crystal; case; method; remark; result
bare Mo(110) surface; "reaction MoCp2H2 → MoH(C5H5)2* + H* (MoCp2H2 = bis(cyclopentadienyl)dihydridomolybdenum) at a full inhibitor layer of acetic acid (bound by AcOH → C2H3O* + O* + ½ H2; 3.9 per nm²), cell footprint 1.54 nm²"; r2SCAN+rVV10; "not checked against measurements; a higher saddle may lie on the way; a spectator ligand has slipped on or left its metal"; activation barrier (from the adsorbed state) 0.77 eV
bare Cu(110) surface; "reaction Ru(tmm)(CO)3 → C7H5O3Ru* + H* (by C-H scission; Ru(tmm)(CO)3 = tricarbonyl(trimethylenemethane)ruthenium), cell footprint 1.08 nm²"; r2SCAN+rVV10; "this method missed its lab check on barriers; a higher saddle may lie on the way; the adsorbed molecule has a nearly broken bond"; activation barrier (from the adsorbed state) 1.15 eV
amorphous HfO2 with 6.7 OH per nm²; reaction O-H* + LaCp3 → O-La(C5H5)2* + CpH (LaCp3 = tris(cyclopentadienyl)lanthanum), 1.19 nm² cell; r2SCAN+rVV10; "this method missed its lab check on barriers; one patch of a glass that a learned potential made"; "activation barrier (from the adsorbed state) 0.49 eV; transition-state energy (relative to the separated reactants) -1.13 eV"
F/NH-terminated amorphous Si3N4 (4.3 F nm⁻², 4.3 NH nm⁻²); reaction F* + Hf(MeCp)2Me(OMe) → OMe* + Hf(MeCp)2MeF (Hf(MeCp)2Me(OMe) = methoxo(methyl)bis(methylcyclopentadienyl)hafnium), cell footprint 1.16 nm²; rev-vdW-DF2//r2SCAN+rVV10; "r2SCAN+rVV10 missed its lab check on barriers; a higher saddle may lie on the way; its edge-sharing tetrahedra may be unusually reactive; one patch of a glass that a learned potential made; the slab has a lower form"; "activation barrier (from the adsorbed state) 1.08 eV; transition-state energy (relative to the separated reactants) 0.17 eV"
clean TiN(100) surface; "reaction C4H10N* → C4H8 + NH2* at a full inhibitor layer of butylamine (bound by BuNH2 → C4H10N* + ½ H2; 5.6 per nm²), cell footprint 1.78 nm²"; rev-vdW-DF2//r2SCAN+rVV10; r2SCAN+rVV10 missed its lab check on layers' densities and losses; "activation barrier 2.38 eV; reaction energy (to the adsorbed products) 0.71 eV; reaction energy (to the separated products) 1.10 eV; desorption energy of the gaseous product 0.39 eV"
hydroxylated h-La2O3(0001) with 10.0 OH nm⁻²; reaction O-H* + Ru(tmm)(CO)3 → O-Ru(CO)3(tmm·H)* (Ru(tmm)(CO)3 = tricarbonyl(trimethylenemethane)ruthenium), cell footprint 1.20 nm²; ωB97M-V//r2SCAN+rVV10; "r2SCAN+rVV10 missed its lab check on barriers; includes a rearrangement of the surface; the saddle may be that of another motion; the slab has a lower form; the surface has many forms, and lower ones may exist"; activation barrier (from the adsorbed state) 1.22 eV
(0001) face of 4H-SiC with a single hydrogen atom on every outermost silicon; reaction Si-H* + Mo(PhEt)2 → Si-Mo(PhEt)(PhEt·H)* (Mo(PhEt)2 = bis(ethylbenzene)molybdenum), cell footprint 0.98 nm²; optB88-vdW//r2SCAN+rVV10; "r2SCAN+rVV10 missed its lab check on barriers; a higher saddle may lie on the way; a lower path may exist; crowded by its periodic images; on the hexagonally stacked one of this polytype's two terraces; other bonds change too"; activation barrier (from the adsorbed state) 3.08 eV
bare Ru(0001); "reaction C7H18NSi* + H2O → SiMe3(NEt2) + OH* at a full inhibitor layer of (diethylamino)trimethylsilane (bound by SiMe3(NEt2) → SiC7H18N* + ½ H2; 1.9 per nm²), 1.57 nm² cell"; r2SCAN+rVV10; "this method missed its lab check on layers' densities and losses; includes a rearrangement of the surface"; activation barrier (from the adsorbed state) 0.69 eV
amorphous SiO2 surface with a Si-CH3 density of 4.1 nm⁻²; reaction Ru(PhEt)(Et-chd) → Ru(PhEt)* + Et-chd (Ru(PhEt)(Et-chd) = (1-ethyl-1,4-cyclohexadiene)(ethylbenzene)ruthenium), cell footprint 1.45 nm²; rev-vdW-DF2//r2SCAN+rVV10; "r2SCAN+rVV10 missed its lab check on barriers; a lower path may exist; from a constrained structure, not a true saddle; may include the release of crowding strain; one patch of a glass that a learned potential made; the slab may have a lower form"; "activation barrier (from the adsorbed state) 2.97 eV; transition-state energy (relative to the separated reactants) 2.31 eV"
Mo native oxide, modeled as a-MoO3 with 4.1 OH/nm²; "reaction C2H5O* + H2 → EtOH + H* at a full inhibitor layer of ethanol (bound by EtOH + OH* → C2H5O* + H2O; 3.4 per nm²), cell footprint 1.46 nm²"; r2SCAN+rVV10; "this method missed its lab check on layers' densities and losses; one patch of a glass that a learned potential made"; "activation barrier (from the adsorbed state) 1.55 eV; transition-state energy (relative to the separated reactants) 1.40 eV; reaction energy (from the separated reactants to the adsorbed products) 1.35 eV; reaction energy (from the separated reactants to the separated products) 1.77 eV; desorption energy of the gaseous product 0.42 eV"
Cu2O(100) with 5.6 bridging OH per nm² (a model of copper's native oxide), carrying the product of O-H* + Ru(acac)2(CO)2 → O-Ru(acac)(CO)2* + Hacac; reaction Ru(acac)(CO)2* + H2 → RuH(CO)2* + Hacac, cell footprint 1.43 nm²; HSE06-D3(BJ)//r2SCAN+rVV10; "not checked against measurements; a lower path may exist; the precursor's own reaction is doubtful; the reference surface relaxed to a lower form; the surface rearranged as it relaxed"; "activation barrier (from the adsorbed state) 1.41 eV; transition-state energy (relative to the separated reactants) 0.45 eV"
fluorine-functionalized amorphous Al2O3 at a coverage of 7.2 F/nm²; reaction Ru(PhEt)(Et-chd) → Ru(PhEt)* + Et-chd (Ru(PhEt)(Et-chd) = (1-ethyl-1,4-cyclohexadiene)(ethylbenzene)ruthenium), cell footprint 1.11 nm²; r2SCAN+rVV10; "this method missed its lab check on barriers; a higher saddle may lie on the way; a lower path may exist; crowded by its periodic images; one patch of a glass that a learned potential made; the saddle may be that of another motion; the slab has a lower form"; "activation barrier (from the adsorbed state) 2.31 eV; transition-state energy (relative to the separated reactants) 0.85 eV"
NH2- and H-passivated Si(100)-(2×1) with one of each on every dimer and the NH2 groups lined up on a single side of the row; reaction MoO2Cl2 → MoOCl2* + O*, cell footprint 1.18 nm²; r2SCAN+rVV10; "this method missed its lab check on barriers; an approximate top, which may be no true saddle; its electronic state is in doubt"; "activation barrier (from the adsorbed state) 0.67 eV; transition-state energy (relative to the separated reactants) -0.56 eV"
bare Co(0001); "reaction Mo(cht)(CO)3 → C10H7MoO3* + H* (by C-H scission; Mo(cht)(CO)3 = tricarbonyl(cycloheptatriene)molybdenum), 0.84 nm² cell"; rev-vdW-DF2//r2SCAN+rVV10; "r2SCAN+rVV10 missed its lab check on barriers; a higher saddle may lie on the way; a lower path may exist; crowded by its periodic images; other bonds change too"; "activation barrier (from the adsorbed state) 0.96 eV; transition-state energy (relative to the separated reactants) -1.69 eV"
AlN(0001), with NH2 on three in four of the top Al atoms and NH3 on the rest, carrying the product of N-H* + MoOF4 → N-MoOF3* + HF; reaction MoOF3* + H2 → MoHOF2* + HF, 1.00 nm² cell; HSE06-D3(BJ)//r2SCAN+rVV10; "not checked against measurements; the polar slab has an unscreened field; the precursor's own reaction is doubtful; the reference surface relaxed to a lower form"; "activation barrier (from the adsorbed state) 1.35 eV; transition-state energy (relative to the separated reactants) 1.28 eV; reaction energy (from the separated reactants to the adsorbed products) 0.89 eV; reaction energy (from the separated reactants to the separated products) 1.34 eV; desorption energy of the gaseous product 0.44 eV"
bare W(110) surface; "reaction C6H5* + H2O → C6H6 + OH* at a full inhibitor layer of C6H6 (bound by C6H6 → C6H5* + ½ H2; 2.7 per nm²), cell footprint 1.48 nm²"; rev-vdW-DF2//r2SCAN+rVV10; "r2SCAN+rVV10 missed its lab check on layers' densities and losses; includes a rearrangement of the surface"; activation barrier (from the adsorbed state) 0.10 eV
amorphous WO3 surface bearing 4.1 OH groups per square nanometer, a model of the native oxide on W metal; reaction Mo(MeCp)(CO)2(NO) → Mo(MeCp)(CO)(NO)* + CO (Mo(MeCp)(CO)2(NO) = dicarbonyl(methylcyclopentadienyl)(nitrosyl)molybdenum), cell footprint 1.46 nm²; optB88-vdW//r2SCAN+rVV10; "r2SCAN+rVV10 missed its lab check on barriers; a lower path may exist; one patch of a glass that a learned potential made"; "activation barrier (from the adsorbed state) 1.31 eV; transition-state energy (relative to the separated reactants) 0.32 eV"
bare Pt(111); "reaction HfCp(NMe2)3 → C11H22HfN3* + H* (by C-H scission; HfCp(NMe2)3 = (cyclopentadienyl)tris(dimethylamido)hafnium), 1.07 nm² cell"; r2SCAN+rVV10; "this method missed its lab check on barriers; its electronic state is in doubt"; "activation barrier (from the adsorbed state) 0.80 eV; transition-state energy (relative to the separated reactants) -2.54 eV"
adsorbate-free (010) face of NiSi (Miller indices referred to the Pnma cell with b shortest); reaction Ru(EtCp)2 → Ru(EtCp)* + EtCp* (Ru(EtCp)2 = bis(ethylcyclopentadienyl)ruthenium), cell footprint 1.13 nm²; optB88-vdW//r2SCAN+rVV10; "r2SCAN+rVV10 missed its lab check on barriers; a higher saddle may lie on the way; crowded by its periodic images; the adsorbed molecule has a nearly broken bond; the slab has a lower form"; activation barrier (from the adsorbed state) 0.37 eV
wurtzite CoO(0001) with 5.7 bridging OH per nm² (a model of cobalt's native oxide), carrying the product of O-H* + Mo(NMe2)4 → O-Mo(NMe2)3* + HNMe2; reaction Mo(NMe2)3* + H2 → MoH(NMe2)2* + HNMe2, cell footprint 1.40 nm²; rev-vdW-DF2//r2SCAN+rVV10; "not checked against measurements; a higher saddle may lie on the way; the precursor's own reaction is doubtful; the reference surface relaxed to a lower form; this method nearly closes the oxide's gap"; "activation barrier (from the adsorbed state) 0.58 eV; transition-state energy (relative to the separated reactants) 0.50 eV"
bare β-Mo2N(001); reaction SiMe3(NMe2) → SiMe3* + NMe2* (SiMe3(NMe2) = (dimethylamino)trimethylsilane), 1.44 nm² cell; RPBE//r2SCAN+rVV10; "r2SCAN+rVV10 missed its lab check on barriers; its electronic state is in doubt; r2SCAN+rVV10's magnetism here may be an artefact; the path was followed in a higher electronic state; the slab has a lower form"; "activation barrier (from the adsorbed state) 1.21 eV; transition-state energy (relative to the separated reactants) 1.73 eV"